First-principles data

the aqueous cleavage of the Si-O bond of SiH(SiH3)2-OH (a cluster model of silicon) by water, 3 further explicit waters, in pure water, associative path
functional: ωB97M-V/SMD//B3LYP-D4
remark: this method missed its lab check
in vacuo electronic energy contribution to the free energy of activation at 25 °C: 36.9 kJ/mol
implicit-solvent correction to the activation free energy at 25 °C: 0.8 kJ/mol
zero-point energy contribution to the Gibbs free energy of activation at 25 °C: 10.3 kJ/mol
thermal enthalpy contribution to ΔG‡ at 25 °C: -4.1 kJ/mol
−TΔS‡ at 25 °C: 52.0 kJ/mol